Computed values

Zn3Cd2O5 (No. 8), under uniaxial strain of -1.2% in the [100] direction / HSE06 (remark: without LO-TO splitting) / ω_max(Γ) 557 cm^-1
Pb2Cd2SSe3 (No. 156) / PBEsol (remark: without LO-TO splitting) / ω_max(Γ) 217 cm^-1
BiAgBaSr (No. 216) / PET-OMAD-S (machine-learned potential) (remark: without LO-TO splitting) / ω_max(Γ) 97 cm^-1
δ-Ni2Al3, -3% strain along [11-20], no Poisson relaxation / MEAM (force field) (remark: without LO-TO splitting) / ω_max(Γ) 459 cm^-1
AlPtRuMn (No. 216) / PBEsol (remark: without LO-TO splitting) / ω_max(Γ) 307 cm^-1
CdHgSTe (R3m), -3.6% biaxial strain in the (10-10) plane / MACE-MPA-0 (machine-learned potential) (remark: without LO-TO splitting) / ω_max(Γ) 267 cm^-1
Ag2GeTe2S (No. 36) / MACE-MPA-0 (machine-learned potential) (remark: without LO-TO splitting) / ω_max(Γ) 266 cm^-1
Al5P3As2 (Cm) / MACE-MPA-0 (machine-learned potential) (remark: without LO-TO splitting) / ω_max(Γ) 416 cm^-1